Simulation summary

At the rev-vdW-DF2 level, NaH2Se(SeH) (Cc) shows a density of 2.63 g/cm³. At the r²SCAN+rVV10 level, BiPdNbO5 (Pm) shows a Fröhlich coupling α of the electrons of 1.42, a binding of the electrons' large polaron of 84.8 meV, a Fröhlich coupling α of the holes of 2.97, a binding of the holes' large polaron of 184.1 meV, a mean energy of the longitudinal polar phonons of 57 meV and a static permittivity behind the polarons of 22.2. According to r²SCAN+rVV10, KTaSeF4 (Cc) has a formation energy of -2.9 eV/atom. According to DFT (PBEsol), Ba2ThS3 (P-3m1) has a formation energy of -2.0 eV/atom. At the r²SCAN+rVV10 level, K2LiAlCl6 (Fm-3m) shows a density of 2.39 g/cm³, an energy above competing phases of 19 meV/atom and a cohesive energy of 3.62 eV/atom. At the r2SCAN meta-GGA level, HfP2 (Pnma) shows a formation energy of -1.0 eV/atom. At the r2SCAN meta-GGA level, Ti3RhN (P4/mmm) shows a density of 6.57 g/cm³, a cohesive energy of 6.02 eV/atom and a states at Fermi level of 0.476 per eV per atom. According to the Bethe-Salpeter equation (on r²SCAN's bands), stannous chlorofluoride (Pnma) has a binding energy of the lowest singlet exciton by the Bethe-Salpeter equation of 0.471 eV, a height of the first bright exciton above the lowest singlet of 0.000 meV, a total oscillator strength of the first bright exciton of 0.63 per nm³, a best-polarised oscillator strength of the first bright exciton of 1.9 per nm³ and a height of the lowest singlet exciton above the lowest triplet of 688.3 meV. At the r2SCAN meta-GGA level, LuYS3 (Pnma) shows a volume of 21 Å³/atom. At the r²SCAN, for the best-conducting or the mean polarisation level, BaBiI (P4/nmm) shows an energy of the lowest plasmon for the best-conducting or the mean polarisation of 2.33 eV. According to r²SCAN+rVV10, TiGePo (P4/nmm) has a formation energy of -0.5 eV/atom. At the r2SCAN meta-GGA level, Pb2TmSbO6 (R-3) shows a formation energy of -2.1 eV/atom. At the r²SCAN+rVV10 level, KSe (Immm) shows a formation energy of -1.1 eV/atom. According to r²SCAN+rVV10 with independent particles and HSE06's gap, at 589 nm, Ba2CdI3Br3 (P31m) (gap: HSE06, wavelength: 589, thickness: 500) has a refractive index at 589 nm, if that lies below the direct gap of 2.18 and a birefringence at 589 nm, if that lies below the direct gap of 0.102. At the HSE06 hybrid DFT level, MgHg2ZnS4 (Pmn21) shows a computed least direct gap of 1.90 eV. According to r²SCAN+rVV10, from the Fermi surface, KPdH2 (P4/mmm) has a mean plasma frequency of 5.17 eV. According to HSE06 hybrid DFT, PbBrCl (Pnma) has a computed least direct gap of 4.55 eV. At the r²SCAN, from the Fermi surface level, MoNiP2 (P63/mmc) shows a mean plasma frequency of 3.40 eV. According to r2SCAN meta-GGA, LiMgPS4 (I-4) has a formation energy of -1.0 eV/atom. At the r²SCAN, of the electrons alone, at long wavelengths level, BiCu2SbSe4 (Pmn21) shows a refractive index of 3.509 and a birefringence of 0.172. At the r²SCAN+rVV10 level, NaAuBr4 (I4/mcm) shows a formation energy of -0.7 eV/atom. At the DFT (PBEsol) level, ScCuSn (F-43m) shows a phonon-limited resistivity at 300 K of 30 μΩ cm. At the r2SCAN meta-GGA level, SrCaTi2O6 (R3) shows a density of 4.55 g/cm³, an energy above competing phases of 15 meV/atom and a cohesive energy of 6.46 eV/atom. According to r²SCAN+D4, Sb2O2(SO4) (C2) has a computed band gap of 4.2 eV. According to DFT (PBEsol), ScSn3 (Cmcm) has a net magnetic moment of 0.0 μB/atom. At the r2SCAN meta-GGA level, Na3VSe4 (I-43m) shows a volume of 25 Å³/atom. According to r2SCAN meta-GGA, RuP3 (Pnma) has a volume of 16 Å³/atom. At the r2SCAN meta-GGA level, lanthanum monophosphide (P63/mmc) shows a formation energy of -1.6 eV/atom. When LaP (NaCl type, Fm-3m) is measured, the formation enthalpy is -72.2 kcal/mol, or -1.57 eV/atom. According to scattering in proportion to the density of states in r²SCAN with spin-orbit coupling, InGeTe (P-3m1) (temperature: 600) has a Seebeck coefficient without doping at 600 K, with scattering in proportion to the density of states of -123 μV/K. According to DFT (PBEsol), CaLuRh4 (F-43m) has a net magnetic moment of 0.0 μB/atom. According to r²SCAN+D4, averaged at 300 K, HfPI (Pmmn) has a mean hole mass of 0.22 mₑ. At the r2SCAN meta-GGA level, CsWO3(OH) (P21) (remark: with a line 84% as strong at 753 cm⁻¹) shows a strongest Raman line between 700 and 1400 cm⁻¹ of 908 cm⁻¹.